DFT results

With the study of a defect (r²SCAN, against HSE06's band edges), we obtain for a Ni interstitial in GeSi7 (space group P-43m, No. 215) a ΔHf of the defect at EF = E_VBM + Eg/2 in its most favorable growth limit of 1.85 eV and an interstitial formation energy at mid-gap (elemental reference) of 0.80 eV.
Calculations on NASICON Nb2(PO4)3 with r²SCAN+rVV10 yield a ρ of 3.24 g/cc, an E_compound − E_competing phases of -9 meV atom⁻¹, an energy of cohesion of 6.05 eV/atom and an electronic density of states at the Fermi level N(EF) of 0.17 per eV per atom.
With r2SCAN, we obtain for the (121) face of La3AuN (space group Pnma, No. 62) a surface energy γ of 0.90 J m-2.
With r2SCAN, we obtain for the (001) face of SrRu2Ge2 (space group I4/mmm, No. 139) an E_vac − EF of 1.90 eV.
Calculations on Co2NiGe2 (space group Pmma, No. 51) with PBEsol yield a ρ of 8.80 g/cc, an E_compound − E_competing phases of -21 meV atom⁻¹ and an electronic density of states at the Fermi level N(EF) of 0.75 per eV per atom.
With r2SCAN, we obtain for Nb5S8 (space group P63/mmc, No. 194) a ΔEf of -1.33 eV/atom.
With r²SCAN+U+rVV10, we obtain for the (110) face of CdNi2O4 (space group I41/amd, No. 141) (remark: may be polar) a surface energy γ of 1.35 J m-2.
Calculations on the (131) surface of Hf3B3C (space group Cmcm) with r2SCAN yield an E_vac − EF of 3.92 eV.
Calculations on CaSnO3 (space group Pnma, No. 62) with r²SCAN+rVV10 yield a ρ of 5.59 g/cc, an E_compound − E_competing phases of -30 meV atom⁻¹ and an energy of cohesion of 5.40 eV/atom. Experimentally, it has a density of 5.572 g/cm³ (perovskite type, X-ray cell volume).
With r²SCAN+rVV10, we obtain for the (100) face of Sb2TeS5 (space group Cmcm, No. 63) an ionization potential (IP) of 5.53 eV.
Calculations on Na3Sn (space group I4/mmm) with r2SCAN yield a volume per atom of 27.6 Å³/atom.
Calculations on GeSiTe3 (space group P21/c, No. 14) with r²SCAN+rVV10 yield a total magnetic moment per atom of 0.00 μB per atom.
With r²SCAN+U, we obtain for La11V4O26 (space group P-1) (remark: the magnetic order is undecided) a total magnetic moment per atom of 0.02 μB per atom.
With r2SCAN, we obtain for wurtzite-stannite Cu2CdSnS4 a shear modulus μ of 25 GPa and an E-modulus of 68 GPa.
Calculations on a neutral Cu vacancy in Cu3Ag (space group P4/nmm, No. 129) with r2SCAN yield a vacancy-induced Δμ_tot of 0.00 Bohr magnetons.
With r²SCAN+rVV10, we obtain for Ti2MoIr (space group Fm-3m, No. 225) a total magnetic moment per atom of 0.00 μB per atom.